Calculated properties

Formula & System & Functional & Remark & Shortest edge of the pseudocubic cell [Å] & Middle edge of the pseudocubic cell [Å] & Longest edge of the pseudocubic cell [Å] \\
\hline
t-phase Hf$_{0.5}$Zr$_{0.5}$O$_{2}$ (space group P42/nmc) with 6.25 cation% Gd and 6.25 cation% Ta & relaxed lattice parameters and positions (zero stress), one Hf$_{14}$Zr$_{14}$Gd$_{2}$Ta$_{2}$O$_{64}$ SQS, no configurational averaging & HSE & not checked against measurements; the tetragonal cell is distorted, and is tetragonal only on average & 5.092 & 5.095 & 5.252 \\
Ba:ZrO$_{2}$ in the antipolar Pbca phase, 3.12 cation% Ba, with compensating V_O on 1.56% of O sites & epitaxially strained to the (001) plane of the polar phase at +1% biaxial strain, in its own lowest-energy orientation, single Zr$_{31}$BaO$_{63}$ SQS & GGA-PBEsol & not checked against measurements & 5.000 & 5.103 & 5.329 \\
Si-doped tetragonal ZrO$_{2}$ (P42/nmc) with 6.25% of the cation sites substituted & epitaxially strained to the (111) plane of the polar phase at +2% biaxial strain, in its own lowest-energy orientation, single Zr$_{30}$Si$_{2}$O$_{64}$ SQS & LDA & not checked against measurements; the tetragonal cell is distorted, and is tetragonal only on average & 5.031 & 5.095 & 5.160 \\
t-phase (P42/nmc) Hf$_{0.5}$Zr$_{0.5}$O$_{2}$ with an uncompensated O-vacancy concentration of 3.12% of O sites & epitaxially strained to the (111) plane of the polar phase at +2% biaxial strain, in its own lowest-energy orientation, single Hf$_{16}$Zr$_{16}$O$_{62}$ SQS & r2SCAN+rVV10 & not checked against measurements; the tetragonal cell is distorted, and is tetragonal only on average & 5.085 & 5.095 & 5.218 \\
antipolar Pbca phase of Hf$_{0.5}$Zr$_{0.5}$O$_{2}$ & relaxed lattice parameters and positions (zero stress), one Hf$_{16}$Zr$_{16}$O$_{64}$ SQS, no configurational averaging & r2SCAN+rVV10 & - & 5.012 & 5.065 & 5.239 \\
Lu-doped tetragonal (P42/nmc) ZrO$_{2}$ with Lu on 18.8% of cation sites and compensating vacancies on 4.69% of O sites & relaxed lattice parameters and positions (zero stress), one Zr$_{26}$Lu$_{6}$O$_{61}$ SQS, no configurational averaging & GGA-PBEsol & not checked against measurements; nearer to cubic than to tetragonal & 5.100 & 5.120 & 5.122 \\
In-doped tetragonal (P42/nmc) HfO$_{2}$ with In on 12.5% of cation sites and compensating vacancies on 3.12% of O sites & relaxed lattice parameters and positions (zero stress), one Hf$_{28}$In$_{4}$O$_{62}$ SQS, no configurational averaging & GGA-PBEsol & not checked against measurements; the tetragonal cell is distorted, and is tetragonal only on average & 5.074 & 5.081 & 5.128 \\
Hf$_{0.5}$Zr$_{0.5}$O$_{2}$ in the antipolar Pbca structure, dual-substituted on the cation sublattice with 6.25% Sc and 6.25% Ta & relaxed lattice parameters and positions (zero stress), one Hf$_{14}$Zr$_{14}$Sc$_{2}$Ta$_{2}$O$_{64}$ SQS, no configurational averaging & r²SCAN & not checked against measurements & 5.011 & 5.069 & 5.236 \\
Ce-doped monoclinic ZrO$_{2}$ (P21/c) with 6.25% of cation sites substituted & epitaxially strained to the (111) plane of the polar phase at -3% biaxial strain, in its own lowest-energy orientation, single Zr$_{30}$Ce$_{2}$O$_{64}$ SQS & LDA & not checked against measurements & 5.074 & 5.105 & 5.200 \\
monoclinic (P21/c) ZrO2 with Gd on 12.5% of the cation sites and Nb on 12.5% of the cation sites & stress-free, one quasi-random Zr24Gd4Nb4O64 cell & HSE & not checked against measurements & 5.174 & 5.218 & 5.364 \\
monoclinic (P21/c) Hf0.5Zr0.5O2 with Mg on 9.38% of the cation sites and compensating vacancies on 4.69% of the O sites & stress-free, one quasi-random Zr15Hf14Mg3O61 cell & HSE & not checked against measurements & 5.146 & 5.146 & 5.293 \\
tetragonal (P42/nmc) ZrO2 with In on 12.5% of the cation sites and Ta on 12.5% of the cation sites & stress-free, one quasi-random Zr24In4Ta4O64 cell & r2SCAN+rVV10 & not checked against measurements & 5.078 & 5.085 & 5.246 \\